First-principles data

r2SCAN+rVV10 gives Ni₂Cu₇ in #162 a calculated band-gap energy of 0.00 eV.

GGA-PBEsol predicts that the (112̄0) surface of AgCuF₆ in #148 (thickness t = 7.9 Å) (remark: doubtful) has a highest spin magnetic moment among all atomic sites of 0.000 μB.

r2SCAN+rVV10 predicts that ZrCoNiIn in #216 has a magnetic moment of 0.49 μB per atom.

GGA-PBEsol predicts that neutral Mg on the Zr site (next to 12 Zr) in MgZr₃ in #123 (36-atom supercell) has an electronic DOS in a window of about ±0.4 eV centered on the Fermi energy of 1.002 states/eV per atom.

HLE16 predicts that the (11-20) surface of Rb2LiAlF6 in P-3m1 (8.8 Å film) has an electron affinity of 2.00 eV.

GGA-PBEsol predicts that EuCoO₃ in #62 has a magnetic moment of 1.20 μB per atom.

DFT-LDA predicts that U₂MoWB₈ in #38 (remark: doubtful) has a magnetic moment of 0.00 μB per atom.

PET-OMat-S (machine-learned potential) gives a Co atom occupying a Ni lattice site (site 2 of 3) in PdNi₆ in #139 (sublattice concentration 1/30) a substitution energy E_sub of -0.07 eV.

r2SCAN+D3(BJ)-ATM gives the (010) surface of BiAlTe₃ in #11 (thickness t = 12.4 Å) a calculated smallest direct gap of 1.332 eV.

rev-vdW-DF2 gives the (110) surface of BeSnSb₂ in #122 (thickness t = 14.9 Å) (remark: doubtful: it includes the strain energy of another functional's geometry) a specific surface energy of 0.76 J m⁻².

PET-OMat-S (machine-learned potential) predicts that the (010) surface of Ti₂HgBr₄ in #12 (thickness t = 8.6 Å) has a specific surface energy of 0.18 J m⁻².

GGA-PBEsol predicts that Pt substituting for Au in YAuGa6 in P4/mmm (1 in 4) has an electronic DOS in a window of about ±0.4 eV centered on the Fermi energy of 0.277 states/eV per atom.

vdW-DF3-opt2 predicts that neutral H in an interstitial position in Mg₂RhIn₃ in #51 (24-site supercell, all Δμ = 0 relative to the elemental phases) (remark: doubtful: it includes the strain energy of another functional's geometry) has a formation energy of 1.05 eV.

HSE gives a (11-20) film of GdCuO₂ (thickness ≈ 7 Å, indices referred to the ordered cell, Co substituted for the outermost Gd) a highest spin magnetic moment among all atomic sites of 6.937 μB.

HSE12s predicts that a Pd atom occupying a Ta lattice site (site 1 of 3) in 4Ha-TaSe₂ (sublattice concentration 1/16) (remark: doubtful: the cells may differ in a second way, such as a distortion that only some of them made, so their differences needn't come from the stated change) has an electronic DOS in a window of about ±0.4 eV centered on the Fermi energy of 0.390 states/eV per atom.

HSE06+D3(BJ) gives a Sb atom occupying a Se lattice site in GaPSe₄ in #112 (sublattice concentration 1/32) (remark: doubtful: it includes the strain energy of another functional's geometry) a substitution energy E_sub of 1.73 eV.

r²SCAN gives TiRu3P2 in Pmc21 a calculated band-gap energy of 0.00 eV.

HSE gives a (110) film of TiPt₂Al (≈8-Å-thick layer) an E_vac − EF of 4.65 eV.

GGA-PBEsol predicts that the (001) surface of WPtAu in #129 (thickness t = 12.3 Å) has an electronic DOS in a window of about ±0.2 eV centered on the Fermi energy of 0.340 states/eV per atom.

r2SCAN+D3(BJ)-ATM predicts that a N atom occupying an O lattice site (site 3 of 3) in Na₃InP₂O₈ in #12 (sublattice concentration 1/24) has a substitution energy E_sub of 5.01 eV.

SevenNet-l3i5 (machine-learned potential) gives HfTaC2 in P4/nmm a cell volume per atom of 11.9 Å^3/atom.

r²SCAN predicts that the (110) surface of LiTaCoGa in #216 (thickness t = 4.1 Å) has a mean nearest-neighbour distance of 2.500 Å, a film thickness (nucleus to nucleus) of 4.612 Å and a minimum distance between any two atoms of 2.334 Å.

PBEsol+SOC gives the (110) surface of TiMn₂Al in #225 (thickness t = 4.2 Å) (remark: doubtful) an E_vac − EF of 4.20 eV.

r²SCAN gives the (110) surface of SrCuGe in #109 (thickness t = 7.6 Å) a mean nearest-neighbour distance of 2.627 Å, a film thickness (nucleus to nucleus) of 6.092 Å and a minimum distance between any two atoms of 2.324 Å.

GGA-PBEsol predicts that the (110) surface of Y₅SnS₄ in #87 (thickness t = 12.5 Å) has a specific surface energy of 0.99 J m⁻².

HSE predicts that neutral Co on the Cu site in CoCuO₃ in #148 (40-atom supercell) has an electronic DOS in a window of about ±0.4 eV centered on the Fermi energy of 0.002 states/eV per atom, a total spin moment per cell of 14 μB and a highest spin magnetic moment among all atomic sites of 1.022 μB.

r²SCAN predicts that Cd substituting for Al (12-fold site) in Ir5Al6 in C2/m (1 in 18) has an electronic DOS in a window of about ±0.4 eV centered on the Fermi energy of 0.239 states/eV per atom.

GGA-PBEsol predicts that PbCd₃S₄ in #8 has a hole effective mass (harmonic mean over directions) of 0.767 m_0.

r²SCAN predicts that a Cd atom occupying a Zn lattice site in Pd₈Zn₂P in #123 (sublattice concentration 1/8) has a unit-cell edge length a of 3.886 Å, a lattice parameter c of 10.77 Å, a mean distance between the dopant and its 12 nearest neighbours of 2.816 Å and a volume change per atom of 0.837 %.

PET-OMat-S (machine-learned potential) predicts that a neutral Ta vacancy (site 3 of 3) in Ta₃Mo₂Cr₃N₄ in #99 (48-site supercell, all Δμ = 0 relative to the elemental phases) has a formation energy of 2.60 eV.

r2SCAN+rVV10 gives TaGe₂ in #153 an electronic DOS in a window of about ±0.4 eV centered on the Fermi energy of 0.300 states/eV per atom.

GGA-PBEsol gives Co substituting for Zn in Cu2ZnSnS4 in I-4 (1 in 4) a substitution energy E_sub of 1.16 eV.